According to r2SCANh, Mg3N2 [P-3m1] has a magnetization M of 0.00 Bohr magnetons per atom.
At the r²SCAN level, KBePdF$_{5}$ [C2/c] shows a calculated band gap of 1.68 eV.
According to r2SCAN+rVV10, Rb$_{2}$PaTaSe$_{6}$ [P2$_{1}$/c] has a V/N of 29.7 Å³/atom.
According to HSE, Rb3TmS3 [C2/m] (remark: 4f levels left out) has a calculated E$_{g}$ (direct) of 3.50 eV.
According to r2SCAN+U, K$_{3}$CoF$_{6}$ (tripotassium hexafluorocobaltate) [P2$_{1}$/c] has a reaction energy for F$_{2}$ evolution of 4.37 eV per molecule and a first-step weight loss due to F$_{2}$ release of 6.5 %.
According to r2SCAN+rVV10, Na5Bi4Se9 [C2/m] has a density ρ of 5.89 g/cm3, a formation energy ΔE$_{cp}$ relative to the most competing phases of 36 meV/atom, an atomization energy per atom of 3.07 eV atom⁻¹ and a N(E$_{F}$) of 0.48 per eV per atom.
At the r2SCAN+rVV10 level, KSnBr5 [R32] shows a V/N of 32.9 Å³/atom.
At the r2SCAN+U level, NaMnF$_{5}$ [Immm] shows a largest atomic magnetic moment of 2.43 Bohr magnetons, a magnetization of 0.00 T and a lowest energy among non-FM spin configurations, referenced to FM of -9 meV per magnetic atom.